Calculated properties

When BaSr3Zr2S4Te4 in Amm2 is calculated with SCAN0, the calculated bandgap energy is 1.47 eV.
When a neutral Ag_Mg center in AgKMgSe₂ in Cmme (30 atoms per supercell) is calculated with rSCAN, the calculated largest energy gap near the Fermi level is 2.158 eV and the calculated highest occupied to lowest unoccupied eigenvalue gap is 0.000 eV.
When the (10-10) surface of Ba2PdSn6 in P-3m1 (11.9 Å film) is calculated with r2SCAN+SOC (remark: doubtful), the density of states within about 0.2 eV of the Fermi energy is 0.301 states/eV per atom.
We ran SOGGA on AlCsSe₂ in C2/c and found that its calculated bandgap energy is 2.66 eV.
We ran DFT-LDA on the (101̄0) surface of Ga₂Y₃Zn in P3̄m1 (film thickness 8.6 Å) and found that its work function φ is 3.60 eV.
We ran r²SCAN on Hf3RhCo2 in Cmmm and found that its a is 4.491 Å, its length of lattice vector b is 13.39 Å, its c-axis lattice parameter is 3.172 Å, its calculated density is 13.16 g/cm3, its mean distance to the closest neighbouring atom is 2.706 Å and its minimum atomic pair distance r_min is 2.688 Å.
We ran HISS on the (100) surface of MoTi in Pmmn (film thickness 11.1 Å) and found that its work function φ is 4.54 eV.
We ran r²SCAN on a Cu_Al center in B20 AlPt in P2₁3 (sublattice concentration 1/16) and found that its a is 4.875 Å, its mean distance between the dopant and its 7 nearest neighbours is 2.657 Å and its volume change per atom is -0.168 %.
We ran GGA-PBEsol on Al₈Fe₃La₄Ni₄Ru in I4̄2m (remark: doubtful: the cell and its end members may not have kept one structure) and found that its mixing enthalpy with respect to P4/nmm LaNiRuAl₂ and P4/nmm LaNiFeAl₂ is 2.529 meV atom⁻¹.
When AsCrSe in P2₁3 is calculated with r²SCAN (remark: without LO-TO splitting), the highest phonon wavenumber at q = 0 (without LO–TO splitting) is 273 cm-1.
We ran PET-OMat-S (machine-learned potential) on Ti2NbWCu2 in P4mm and found that its Debye characteristic temperature from elastic data is 334.5 K.
We ran GGA-PBEsol on Y2ScAg3S6 in P31m and found that its me* is 0.81 m_0.